Simulation summary

ZnBeS2 (Pmc21), no spin by r²SCAN+rVV10 → computed band gap 3.61 eV
La₆ThO₁₀(O₂) (C2/m) by DFT-HSE06 → computed band gap 5.30 eV
Mo₅N₆ (P6₃/mcm) by DFT-r2SCAN → computed band gap 0.00 eV
MgTeO3 (Pnma) by DFT-HSE06 → computed band gap 4.64 eV
Pt₂ZnGa (P4/mmm) by DFT-r2SCAN → computed band gap 0.00 eV
MoO2Cl2 (Fmm2) by DFT-HSE06 → computed band gap 3.46 eV
Li₂PbZrF₈ (I-4) by DFT-HSE06 → computed band gap 6.72 eV
Na₂CO₃ (C2/m) by DFT-HSE06 → computed band gap 6.01 eV
Ag₃Te₂ (P4/nmm) by DFT-r2SCAN → computed band gap 0.00 eV
ScAlN₂ (R-3m) by DFT-r2SCAN → computed band gap 1.18 eV
CsCuZrBr₆ (P1) by r²SCAN+rVV10 → computed band gap 2.17 eV
CuAlSeS (I2₁2₁2₁) by DFT-HSE06 → computed band gap 2.66 eV
Ag₂SnCl₆ (P-31m) by DFT-PBEsol → computed band gap 0.05 eV
Th3Ni4 (Immm) by DFT-PBE → computed band gap 0.00 eV
CsAcTe₂ (R-3m) by DFT-HSE06 → computed band gap 2.52 eV
Mo₂O₅Cl₂ (P-1) by DFT-HSE06 → computed band gap 2.68 eV
SrMgS2 (R-3m) by DFT-HSE06 → computed band gap 3.60 eV
Cs₂SiSe₃ (C2/m) by DFT-HSE06 → computed band gap 3.15 eV
NaYF₄ (P4/nbm) by DFT-HSE06 → computed band gap 9.34 eV
Lu₃Y₃Th₂Rh₈ (Pm-3m) by r²SCAN+rVV10 → computed band gap 0.00 eV
GeS₂ (P4₂/nmc) by DFT-HSE06 → computed band gap 2.27 eV; vs observed: GeS2 (phase not stated): band gap 3.4 eV
RbAg₂AsS₄ (I222) by DFT-HSE06 → computed band gap 1.65 eV
KNaZn₂P₂ (P-3m1) by DFT-HSE06 → computed band gap 1.91 eV
schafarzikite-type ZnSb₂O₄ by DFT-HSE06 → computed band gap 3.65 eV